Calculated properties

## K2TiO3 (Cmcm)
r²SCAN+rVV10 results
formation enthalpy: -2.70 eV per atom
experimental value: formation enthalpy -1610 kJ/mol, or -2.781 eV/atom

## orthorhombic silicon disulfide (Ibam, No. 72)
r2SCAN results
formation enthalpy: -0.76 eV per atom
experimental value: formation enthalpy -250.6 kJ/mol, or -0.8658 eV/atom (298 K)

## monoclinic Ba3Si2Te2 (P2/c, No. 13)
r²SCAN+rVV10 results
formation enthalpy: -1.29 eV per atom

## rhombohedral GaAl3O6 (R-3, No. 148)
r2SCAN results
formation enthalpy: -2.99 eV per atom

## Ba21OSe6S8F12 (P-31m)
r2SCAN results
formation enthalpy: -3.06 eV per atom

## monoclinic In2Se3 (indium(III) selenide) (C2, No. 5)
r²SCAN+rVV10 results
formation enthalpy: -0.67 eV per atom
experimental value: In2Se3 (phase not stated): formation enthalpy -82 kcal/mol (298 K)

## Dy4O5S (P2/m)
r2SCAN results
formation enthalpy: -3.66 eV per atom

## rhombohedral MoTeSe (R3m, No. 160)
rev-vdW-DF2 results
formation enthalpy: -0.44 eV per atom

## rhombohedral TlGeCl3 (R3m, No. 160)
r²SCAN+rVV10 results
formation enthalpy: -1.05 eV per atom

## orthorhombic Ti4Si6SeS (Amm2, No. 38)
r2SCAN results
formation enthalpy: -0.76 eV per atom

## Ag3CrGe12Te16 (R3m)
r2SCAN results
formation enthalpy: -0.06 eV per atom

## LiMg3Ga3Te8 (Pc)
r2SCAN results
formation enthalpy: -0.75 eV per atom